Simulation summary

amorphous SiO2/largely crystalline HfO2 with an oxide layer of 75% Ge and 25% Ti
functional: r²SCAN
remark: a learned potential made the glass
threshold voltage shift: -0.030 V
increase in stack thickness: 2.646 angstrom
ΔE per cation vs. crystalline oxide: 0.326 eV

a-SiO2/largely crystalline HfO2 with a layer of BeO_x at an areal cation density of 3.6×10¹⁴/cm²
functional: r²SCAN
remark: a learned potential made the glass; this method failed its lab check
threshold voltage shift: 0.007 V
increase in stack thickness: 0.597 angstrom
ΔE per cation vs. crystalline oxide: 0.606 eV

amorphous SiO2/largely crystalline HfO2 with an oxide layer of 75% Be and 25% Ce
functional: r²SCAN
remark: a learned potential made the glass
threshold voltage shift: -0.100 V
increase in stack thickness: 1.576 angstrom
ΔE per cation vs. crystalline oxide: 0.473 eV

a-SiO2/largely crystalline HfO2 stack with a dipole layer of SnO_x
functional: r²SCAN
remark: a learned potential made the glass
threshold voltage shift: -0.005 V
increase in stack thickness: 2.793 angstrom
ΔE per cation vs. crystalline oxide: 0.857 eV

amorphous SiO2/largely crystalline HfO2 with an oxide layer of B, at 3.6×10¹⁴ cations/cm²
functional: r²SCAN
remark: a learned potential made the glass; this method failed its lab check
threshold voltage shift: -0.098 V
increase in stack thickness: 1.155 angstrom
ΔE per cation vs. crystalline oxide: 0.160 eV

amorphous SiO2/largely crystalline HfO2 with an oxide layer whose cations are 75% La and 25% Al
functional: r²SCAN
remark: a learned potential made the glass
threshold voltage shift: -0.486 V
increase in stack thickness: 2.662 angstrom
ΔE per cation vs. crystalline oxide: -0.360 eV

amorphous SiO2/largely crystalline HfO2 with an oxide layer whose cations are 50% Be and 50% Sn
functional: r²SCAN
remark: a learned potential made the glass
threshold voltage shift: -0.002 V
increase in stack thickness: 1.899 angstrom
ΔE per cation vs. crystalline oxide: 0.676 eV

amorphous SiO2/largely crystalline HfO2 with an oxide layer of 75% Ge and 25% Mg
functional: r²SCAN
remark: a learned potential made the glass
threshold voltage shift: -0.193 V
increase in stack thickness: 2.375 angstrom
ΔE per cation vs. crystalline oxide: 0.253 eV

amorphous SiO2/largely crystalline HfO2 with an oxide layer whose cations are 75% Pb and 25% Ta
functional: r²SCAN
remark: a learned potential made the glass
threshold voltage shift: -0.718 V
increase in stack thickness: 3.121 angstrom
ΔE per cation vs. crystalline oxide: -0.377 eV

amorphous SiO2/largely crystalline HfO2 with a layer of Nd-U oxide containing 50% Nd and 50% U at a coverage of 3.6×10¹⁴ cations/cm²
functional: r²SCAN
remark: a learned potential made the glass; this method failed its lab check
threshold voltage shift: -0.228 V
increase in stack thickness: 1.720 angstrom
ΔE per cation vs. crystalline oxide: -0.171 eV

amorphous SiO2/largely crystalline HfO2 with an oxide layer whose cations are 50% Sc and 50% V
functional: r²SCAN
remark: a learned potential made the glass
threshold voltage shift: -0.174 V
increase in stack thickness: 2.910 angstrom
ΔE per cation vs. crystalline oxide: -0.008 eV

amorphous SiO2/largely crystalline HfO2 with a layer of Be-Nb oxide containing 50% Be and 50% Nb at a coverage of 10.9×10¹⁴ cations/cm²
functional: r²SCAN
remark: a learned potential made the glass; this method failed its lab check
threshold voltage shift: -0.128 V
increase in stack thickness: 3.332 angstrom
ΔE per cation vs. crystalline oxide: 0.252 eV

amorphous SiO2/largely crystalline HfO2 with an oxide layer whose cations are 75% In and 25% Ge
functional: r²SCAN
remark: a learned potential made the glass
threshold voltage shift: -0.143 V
increase in stack thickness: 2.465 angstrom
ΔE per cation vs. crystalline oxide: 0.346 eV